DFT results

formula, space group, case, functional, remark, result
tetragonal MoRh3Al2(110), "P4/mmm, no. 123", 8.1 Å film, r2SCAN, -, density of states N(E) averaged over approximately E_F ± 0.2 eV 0.564 states/eV per atom
tetragonal ordered CoGe0.2Si0.8(110), "P4/m, no. 83", 13.6 Å film, BEEF-vdW, -, density of states N(E) averaged over approximately E_F ± 0.2 eV 0.453 states/eV per atom
BaRuP, P4/nmm, "(100) surface, 4.0 Å film", r2SCAN, doubtful, density of states N(E) averaged over approximately E_F ± 0.2 eV 1.010 states/eV per atom
orthorhombic Ca2Au2Cu, "Immm, no. 71", -, PBEsol, -, density of states N(E) averaged over approximately E_F ± 0.2 eV 0.410 states/eV per atom
hexagonal TiAg2(10-11), "P6/mmm, no. 191", 6.7 Å film, HISS, -, density of states N(E) averaged over approximately E_F ± 0.2 eV 0.604 states/eV per atom
RhCu5Al6, Cmmm, "(010) surface, 12.6 Å film", optB88-vdW, -, density of states N(E) averaged over approximately E_F ± 0.2 eV 0.248 states/eV per atom
Sc3Ir2Ga4, C2/m, -, HSE06, -, density of states N(E) averaged over approximately E_F ± 0.2 eV 0.351 states/eV per atom
HfMoN, P4/nmm, -, r2SCAN, -, density of states N(E) averaged over approximately E_F ± 0.2 eV 0.361 states/eV per atom
RhPtPd2Ga2, -, "(110) film, about 7 Å thick (on the ordered crystal's own axes)", r2SCAN, -, density of states N(E) averaged over approximately E_F ± 0.2 eV 0.553 states/eV per atom
Heusler YAu2In, Fm-3m, "(110) surface, 9.7 Å film", r²SCAN+SOC, -, density of states N(E) averaged over approximately E_F ± 0.2 eV 0.499 states/eV per atom
YScIrZn, -, "(110) film, about 10 Å thick, with Lu for the outermost Sc", optB88-vdW, -, density of states N(E) averaged over approximately E_F ± 0.2 eV 0.748 states/eV per atom
tetragonal CoCuSn4(101), "P4/mmm, no. 123", 10.8 Å film, PBEsol, -, density of states N(E) averaged over approximately E_F ± 0.2 eV 0.522 states/eV per atom
rhombohedral NiSeS, "R-3m, no. 166", "sheet, 2 layers", r²SCAN+rVV10, -, density of states N(E) averaged over approximately E_F ± 0.2 eV 0.456 states/eV per atom
hexagonal Sc6RuP2(10-10), "P-62m, no. 189", 18.5 Å film, r2SCAN, -, density of states N(E) averaged over approximately E_F ± 0.2 eV 0.963 states/eV per atom
orthorhombic ordered Ge0.4Si0.6C, "Imm2, no. 44", -, LDA, -, density of states N(E) averaged over approximately E_F ± 0.2 eV 0.140 states/eV per atom
TaNbCo, Fmmm, -, r2SCAN, -, density of states N(E) averaged over approximately E_F ± 0.2 eV 0.835 states/eV per atom
tetrataenite (FeNi), -, "(110) surface, 5.2 Å film", mBEEF, -, density of states N(E) averaged over approximately E_F ± 0.2 eV 0.879 states/eV per atom; spin polarisation near the Fermi level -75.53 %; maximum site-projected spin moment 3.112 Bohr magnetons
tetragonal EuFe2P2(101), "I4/mmm, no. 139", 3.5 Å film, HSEsol, -, density of states N(E) averaged over approximately E_F ± 0.2 eV 0.179 states/eV per atom; spin polarisation near the Fermi level 44.36 %; maximum site-projected spin moment 6.905 Bohr magnetons
tetragonal NiCuIn4(101), "P4/mmm, no. 123", 3.6 Å film, HSE06, -, density of states N(E) averaged over approximately E_F ± 0.2 eV 0.428 states/eV per atom
trigonal Au5In2Sb2(11-20), "P-3m1, no. 164", 8.2 Å film, PBEsol, -, density of states N(E) averaged over approximately E_F ± 0.2 eV 0.489 states/eV per atom
tetragonal HfCu4Zn4(110), "I4/mmm, no. 139", 11.9 Å film, r²SCAN+SOC, -, density of states N(E) averaged over approximately E_F ± 0.2 eV 0.430 states/eV per atom
tetragonal HfTi4N4(001), "I4/m, no. 87", 6.3 Å film, r²SCAN+SOC, -, density of states N(E) averaged over approximately E_F ± 0.2 eV 0.368 states/eV per atom
YbIn3, -, "(111) film, about 8 Å thick, with Sn for the outermost In", r2SCAN, doubtful, density of states N(E) averaged over approximately E_F ± 0.2 eV 1.249 states/eV per atom
Nb3Rh7, C2/m, "(100) surface, 13.7 Å film", LDA, -, density of states N(E) averaged over approximately E_F ± 0.2 eV 0.739 states/eV per atom